Simulation summary

r2SCAN gives orthorhombic NaMgN (space group Pnma, no. 62) a net magnetic moment μ of 0.00 μ_B/atom.

r2SCAN+rVV10 gives the (107) face of orthorhombic K3CuO2F2 (space group Immm, no. 71) an IP of 3.49 eV.

r2SCAN gives cubic AgS (space group F-43m, no. 216) an atomic volume of 22.6 Å³ per atom.

r2SCAN predicts that tetragonal V2Mn5Co2Ga3 (space group I-4m2, no. 119) has an atomic volume of 12.9 Å³ per atom.